Ag substituting for Al at the Σ3 (112)[1-10] symmetric tilt grain boundary in CsCl-type RuAl, one solute atom per 0.87 nm² | PBEsol (remark: not checked against measurements; a lower, rearranged form isn't counted) | Rice-Wang change in work of separation per solute atom, solute at its most stable site on either fracture surface (negative if embrittling): -0.78 eV
Cl at the Σ3 symmetric tilt boundary with (112) boundary plane and [1-10] tilt axis in fcc Ir, one solute per 0.72 nm² of boundary area | RPBE (remark: only its sign in r2SCAN was checked against measurements) | ΔW_sep per solute atom (Rice-Wang), as-cleaved solute site, negative for embrittlement: -3.61 eV
substitutional C on the Si site at the Si-terminated CoSi2(111)/Ti(0001) coincidence interface, 0.86 nm² of interface per solute atom, supercell with 7:12 surface cells, rotation angle 10.9°, in-plane strains in Ti of -2.2% and -2.2% | PBEsol (remark: the same calculation in r2SCAN missed its lab check; an idealized interface, with no sites tried inside the Ti; the partner has distorted; the fracture surfaces are metastable; the interface was relaxed in a higher electronic state; a lower, rearranged form isn't counted; the conductor would break within itself first) | Rice-Wang strengthening energy per solute atom (positive = strengthening, negative = embrittling), solute remaining on the CoSi2 surface: 1.47 eV
Cl substituting for Cu at the coincidence interface of Al-terminated θ-CuAl2(001) with Ti(0001), 1.08 nm² of interface per solute atom, supercell with 3:15 surface cells, rotation angle 15°, in-plane strains in Ti of 0.1% and -3.6% | PBEsol (remark: the same calculation in r2SCAN missed its lab check; an idealized interface, with no sites tried inside the Ti; the partner has distorted; the interface was relaxed in a higher electronic state; the conductor would break within itself first) | solute-induced change in the work of separation per solute atom in the Rice-Wang model, solute on the Ti side after fracture (negative = embrittling): -2.08 eV
S replacing Si at the (011) twin boundary in NiSi with the MnP structure, one solute per 0.66 nm² of boundary area | PBEsol (remark: not checked against measurements) | Rice-Wang change in work of separation per solute atom, solute at its most stable site on either fracture surface (negative if embrittling): -1.73 eV
interstitial C at the (131) twin boundary in C54 TiSi2, one solute atom per 0.73 nm², with a the shortest axis and c the longest | PBEsol (remark: not checked against measurements) | ΔW_sep per solute atom (Rice-Wang), as-cleaved solute site, negative for embrittlement: 0.22 eV
Zn-doped (20-21)[1-210] symmetric tilt GB in hcp Ru, one solute per 0.72 nm² of boundary area | r²SCAN (remark: only its sign was checked against measurements; the host has moments that may be an artifact) | ΔW_sep per solute atom (Rice-Wang), as-cleaved solute site, negative for embrittlement: -0.76 eV | ΔW_sep (solute at its as-cleaved surface site): -0.17 J/m2
S substituting for W at the (211) twin boundary in C11b WSi2, one solute per 0.85 nm² of boundary area | PBEsol (remark: not checked against measurements) | Rice-Wang change in work of separation per solute atom, solute at its most stable site on either fracture surface (negative if embrittling): -3.01 eV
grain-boundary N in bcc W, S3 (112)[1-10] symmetric tilt boundary, one solute per 0.74 nm² of boundary area | RPBE (remark: only its sign in r2SCAN was checked against measurements) | Rice-Wang change in work of separation per solute atom, solute at its most stable site on either fracture surface (negative if embrittling): -1.33 eV
Sn at the Cu/β-Si3N4 coincidence phase boundary, (111) plane of Cu against (0001) plane of β-Si3N4, 0.50 nm² of interface per solute atom, surface cell ratio 9:1, relative rotation 0°, residual Si3N4 strain -0.3% / -0.3% | RPBE (remark: the same calculation in r2SCAN missed its lab check; an idealized interface, with no sites tried inside the Si3N4; the conductor would break within itself first; the fracture surfaces are metastable) | solute-induced change in the work of separation per solute atom in the Rice-Wang model, solute on the Cu side after fracture (negative = embrittling): -0.83 eV
Sn at a Σ17(530)[001] STGB of bcc Mo, one solute per 0.87 nm² of boundary area | r²SCAN (remark: only its sign was checked against measurements) | Rice-Wang change in work of separation per solute atom, solute at its most stable site on either fracture surface (negative if embrittling): -2.12 eV | change in work of separation per area, solute in the most favourable surface site on either side of the fracture: -0.39 J/m2
B at the Ru(0001)/TiN(111) coincidence interface with Ti-terminated TiN, 1.01 nm² of interface per solute atom, surface cell ratio 16:13, relative rotation 13.9°, residual TiN strain 0.3% / 0.3% | PBEsol (remark: the same calculation in r2SCAN missed its lab check; an idealized interface, with no sites tried inside the TiN; the conductor would break within itself first) | solute-induced change in the work of separation per solute atom in the Rice-Wang model, solute on the Ru side after fracture (negative = embrittling): -0.01 eV
S→Al substitution (S in place of Al) at the Σ3 (112)[1-10] symmetric tilt GB in CsCl-structure NiAl, one solute per 0.80 nm² of boundary area | r²SCAN (remark: not checked against measurements) | Rice-Wang change in work of separation per solute atom, solute at its most stable site on either fracture surface (negative if embrittling): -2.34 eV | change in work of separation per area, solute in the most favourable surface site on either side of the fracture: -0.47 J/m2 | fracture-surface segregation energy, lowest over the sites of both surfaces, relative to substitutional solute in bulk NiAl (negative = attractive): -3.16 eV
oxygen solute at the Σ11[1-10](332) symmetrical tilt grain boundary in face-centered cubic copper, one solute per 1.20 nm² of boundary area | r²SCAN (remark: only its sign was checked against measurements) | Rice-Wang change in work of separation per solute atom, solute at its most stable site on either fracture surface (negative if embrittling): -1.17 eV | change in work of separation per area, solute in the most favourable surface site on either side of the fracture: -0.16 J/m2
hydrogen interstitial impurity at the Σ3 (112)[1-10] symmetric tilt grain boundary of CsCl-type IrAl, one solute per 0.88 nm² of boundary area | r²SCAN (remark: not checked against measurements) | Rice-Wang change in work of separation per solute atom, solute at its most stable site on either fracture surface (negative if embrittling): -1.38 eV | change in work of separation per area, solute in the most favourable surface site on either side of the fracture: -0.25 J/m2 | E(solute at its most stable site on either fracture surface) − E(solute on an interstitial site in bulk IrAl): -2.43 eV
Sb at a Si site of the [001] Σ5 (210) symmetric tilt grain boundary in C1 (CaF2-type) NiSi2, one solute per 1.30 nm² of boundary area | RPBE (remark: not checked against measurements; the cut leaves faces that lie above the crystal's plain ones) | Rice-Wang change in work of separation per solute atom, solute at its most stable site on either fracture surface (negative if embrittling): -1.20 eV
Bi at the Cu/TaN coincidence phase boundary, (111) plane of Cu against the Ta-terminated (0001) plane of WC-type TaN, 0.66 nm² of interface per solute atom, surface cell ratio 4:3, relative rotation 30°, residual TaN strain -0.6% / -0.6% | PBEsol (remark: the same calculation in r2SCAN missed its lab check; an idealized interface, with no sites tried inside the TaN; the conductor would break within itself first) | solute-induced change in the work of separation per solute atom in the Rice-Wang model, solute on the Cu side after fracture (negative = embrittling): -2.51 eV
S substituting for Si at the coincidence interface of B20 CoSi(001) with Ru(0001), 0.96 nm² of interface per solute atom, supercell with 5:15 surface cells, rotation angle 11.6°, in-plane strains in Ru of 2.5% and -1.4% | PBEsol (remark: the same calculation in r2SCAN missed its lab check; an idealized interface, with no sites tried inside the Ru; the interface was relaxed in a higher electronic state; the conductor would break within itself first) | Rice-Wang strengthening energy per solute atom (positive = strengthening, negative = embrittling), solute remaining on the CoSi surface: -1.07 eV
interfacial Mg in the Cu(111)/Al2O3(0001) coincidence interface (alpha polymorph of Al2O3, Al-terminated), 0.72 nm² of interface per solute atom, surface cell ratio 13:4, relative rotation 13.9°, residual Al2O3 strain -4.2% / -4.2% | PBEsol (remark: the same calculation in r2SCAN missed its lab check; an idealized interface, with no sites tried inside the Al2O3; the cell's two interfaces act on each other across the thin layer; the fracture surfaces are metastable) | solute-induced change in the work of separation per solute atom in the Rice-Wang model, solute on the Cu side after fracture (negative = embrittling): 1.18 eV
N_i at the (211) twin in C11b MoSi2, one solute per 0.85 nm² of boundary area | r²SCAN (remark: not checked against measurements) | Rice-Wang change in work of separation per solute atom, solute at its most stable site on either fracture surface (negative if embrittling): -1.77 eV | change in work of separation per area, solute in the most favourable surface site on either side of the fracture: -0.33 J/m2 | E(solute at its most stable site on either fracture surface) − E(solute on an interstitial site in bulk MoSi2): -4.04 eV
Hg solute at the Σ7(321)[-111] STGB of fcc Al, one solute per 1.19 nm² of boundary area | r²SCAN (remark: only its sign was checked against measurements) | Rice-Wang change in work of separation per solute atom, solute at its most stable site on either fracture surface (negative if embrittling): -0.59 eV | change in work of separation per area, solute in the most favourable surface site on either side of the fracture: -0.08 J/m2
C at the coincidence boundary between Cu (111) and hexagonal wurtzite AlN (0001) terminated by Al, 0.72 nm² of interface per solute atom, surface cell ratio 13:9, relative rotation 13.9°, residual AlN strain -2.2% / -2.2% | r²SCAN (remark: this method missed its lab check; an idealized interface, with no sites tried inside the AlN; the conductor would break within itself first; includes a transfer of charge that parted faces wouldn't have) | Rice-Wang strengthening energy per solute atom (positive = strengthening, negative = embrittling), solute remaining on the AlN surface: -1.01 eV | ΔW_sep (solute on the AlN fracture surface): -0.22 J/m2
carbon at the coincidence-lattice interface between Mo(110) and the Si-terminated (111) face of cubic 3C-SiC, 0.84 nm² of interface per solute atom, surface cell ratio 6:5, relative rotation 19.5°, residual SiC strain 2.3% / 0.2% | r²SCAN (remark: this method missed its lab check; an idealized interface, with no sites tried inside the SiC; includes a transfer of charge that parted faces wouldn't have) | Rice-Wang strengthening energy per solute atom (positive = strengthening, negative = embrittling), solute remaining on the SiC surface: 0.86 eV | ΔW_sep (solute on the SiC fracture surface): 0.16 J/m2
interstitial F at the coincidence interface of Al3Sc(111) with N-terminated TiN(111), one solute atom per 0.87 nm², matched at 1:4 surface cells, rotated by 0°, TiN strained by -3.4% and -3.4% | PBEsol (remark: the same calculation in r2SCAN missed its lab check; an idealized interface, with no sites tried inside the TiN; the fracture surfaces are metastable; the conductor would break within itself first) | Rice-Wang strengthening energy per solute atom (positive = strengthening, negative = embrittling), solute remaining on the Al3Sc surface: -1.46 eV